First-principles data

r2SCAN predicts that ScGeSi (Cmcm) has a plasma frequency of 5.64 eV, a rms Fermi velocity of 8.00 ×10⁵ m/s, a resistivity times mean free path of 13.1 ×10⁻¹⁶ Ω m², a lowest plasma frequency of 4.38 eV, a highest plasma frequency of 6.68 eV and a resistivity times mean free path along best axis of 9.73 ×10⁻¹⁶ Ω m². r2SCAN gives La(SeH)2Cl (P2_1/m) a formation energy of -1.29 eV/atom. r2SCAN+rVV10 predicts that SrTe2F10 (C2/c) has a shear modulus of 15.7 GPa, a Young's modulus of 41.5 GPa, a Poisson ratio of 0.32, a density of 4.94 g/cm³, a hydrostatic bulk modulus of 37.2 GPa and a universal anisotropy index of 1.8. r2SCAN+rVV10 shifted to the HSE06 gap gives K4Ac3PuS8 (R-3m) an onset of direct absorption at 1 per μm of 3.16 eV, a calculated onset above band gap of 0.32 eV, an onset of direct absorption at 10 per μm of 4.47 eV, a direct absorption at 589 nm of 0.00 per μm and an efficiency of an ideal solar cell 0.5 μm thick by direct absorption of 1.7 %.